Computed values

ωB97M-V/SMD//B3LYP-D4 with no outer waters predicts that aqueous [SiO(C6H4O2)(OH)2]²⁻ (tetrahedral, singlet, ligand bound by 1 phenolic O; ligand, in any protonation state: catecholate) has a net atomic charge of silicon from intrinsic atomic orbitals of 1.85 e, an intrinsic atomic orbital charge on the catecholate ligand of -1.43 e, an IAO charge q(O) of the oxo group of -1.24 e, an average OH ligand charge (IAO) of -0.59 e and a net atomic charge of the most positive H from IAO population analysis of 0.406 e.